Within r²SCAN with half a core hole, an O atom (neighbours Ga at 1.90 Å (which has 4 O), Ga at 2.02 Å (5 O), In at 2.04 Å (4 O); 3.97 Å from the defect) at an O vacancy (charge +2; the missing O was bonded to 3 Ga; nearest metals Ga at 2.1 Å, Ga at 2.4 Å, Ga at 2.5 Å, In at 3.2 Å and Ga at 3.3 Å) in amorphous indium-gallium oxide (1:2 In:Ga) (spectrum broadened by 1 eV, photon energies calibrated using the experimental ZnO peak) (remark: such values missed their lab check; a learned potential made the glass) is found to have a peak energy of the O K-edge absorption (5th of 5 peaks) of 545.0 eV. An O atom (neighbours Ga at 1.86 Å (which has 5 O), Ga at 1.86 Å (3 O); 3.15 Å from the defect) at an O vacancy (charge 0; the missing O was bonded to 3 Ga; nearest metals Ga at 1.5 Å, Ga at 1.7 Å, Ga at 2.5 Å, Ga at 3.3 Å and Ga at 3.5 Å) in amorphous indium gallium zinc oxide with an atomic ratio of In:Ga:Zn = 1:4:1 (spectrum broadened by 1 eV, photon energies calibrated using the experimental ZnO peak) was studied in r²SCAN with a full core hole (remark: such values missed their lab check; a learned potential made the glass), where its peak energy of the O K-edge absorption (5th of 5 peaks) equals 544.8 eV. An O atom (neighbours Ga at 1.84 Å (which has 4 O), Zn at 2.02 Å (4 O), In at 2.03 Å (4 O); 3.01 Å from the defect) at an O vacancy (charge 0; the missing O was bonded to 1 In and 2 Zn; nearest metals Zn at 1.7 Å, Zn at 1.7 Å, In at 2.5 Å, Ga at 3.6 Å and Zn at 3.6 Å) in InGaZnO$_{4}$ (amorphous, quench rate = 270 K/ps) (spectrum broadened by 1 eV, photon energies calibrated using the experimental ZnO peak) was studied in r²SCAN with half a core hole (remark: such values missed their lab check; a learned potential made the glass), where its peak energy of the O K-edge absorption (5th of 5 peaks) equals 545.2 eV. Within LAK with a full core hole on r²SCAN geometries, an O atom (neighbours Zn at 1.88 Å (which has 4 O), Zn at 1.92 Å (4 O), In at 2.09 Å (5 O)) in amorphous indium-zinc oxide (1:5 In:Zn) (defect-free, melt-quenched sample 1, broadened by 1 eV, energy scale aligned to the experimental peak of ZnO) (remark: such values missed their lab check; a learned potential made the glass) is found to have a peak energy of the O K-edge absorption (5th of 5 peaks) of 546.7 eV.